DFT results

At the TM level, cubic Fe12SiGe3 (Pm-3m) (remark: doubtful: it includes the strain energy of another functional's geometry) shows an energy of mixing from Fe3Ge and Fe3Si in the Fm-3m structure of 2.229 meV/atom.